Calculated properties

## PdAgO$_2$ (Pmmm), -2% biaxial strain in the (001) plane
rev-vdW-DF2 results
volume: 13.5 A^3/atom

## NbMoS$_3$Se (P3m1), +0.75% uniaxial strain along [11-20]
rVV10 results
lowest Γ-point phonon frequency excluding acoustic modes (imaginary reported as negative): 23.14 1/cm

## Ti$_3$IrRh$_2$ (P4/mmm)
HISS results
calculated band gap: 0.00 eV

## Pd3Hg (I4/mmm), on the lattice of Pd3In
PET-OMAD-S (machine-learned potential) results
lowest Γ-point phonon frequency excluding acoustic modes (imaginary reported as negative): 118.2 1/cm

## GaGePb (R-3m)
r2SCAN results
volume: 28.0 A^3/atom

## α-NaFeO2-type SrHfN$_2$, -2% biaxial strain in the (0001) plane
LDA results
total energy per atom referenced to zero strain: 14.23 meV per atom
mean in-plane stress σ$_∥$ (positive = tensile): -8.576 GPa

## K$_2$AuI (Fm$\bar{3}$m)
WC results
remark: doubtful: it includes the strain energy of another functional's geometry
formation energy: -0.81 eV/atom

## CuBi$_2$ReO$_6$ (C2/m)
r2SCAN results
theoretical density: 9.513 g/cc
average nearest-neighbor distance ⟨d$_{NN}$⟩: 2.038 Å
unit-cell parameter b: 5.419 Å
mean distance d$_{avg}$ of the 6 nearest atoms from the Re site: 1.980 Å